Simulation summary

polar orthorhombic (Pca21) Hf0.5Zr0.5O2 with Ce on 6.25% of the cation sites, clamped to the polar phase's (111) plane at +1% biaxial strain, in its own lowest orientation, one quasi-random Hf15Zr15Ce2O64 cell by DFT-r2SCAN (remark: not checked against measurements) -> pseudocubic short-axis length 5.103 Å, intermediate pseudo-cubic cell parameter 5.125 Å, long-axis lattice parameter of the pseudocubic cell 5.307 Å